Calculated properties

At the r²SCAN level, monoclinic CoNi3Pt [P2_1/m] shows a site-projected magnetic moment of Co of 2.13 μ_B and a site-projected magnetic moment of Pt of 0.40 μ_B.
According to r2SCAN shifted to the HSE06 gap, tetragonal Tl2AgZnF6 [I4/mmm] has a theoretical absorption onset energy minus bandgap of 0.19 eV, an absorption threshold for vertical transitions at α = 10 μm⁻¹ of 2.38 eV, a direct absorption coefficient at 589 nm of 0.00 per μm and a photovoltaic efficiency limit of a 0.5 μm film from direct optical transitions of 14.6 %.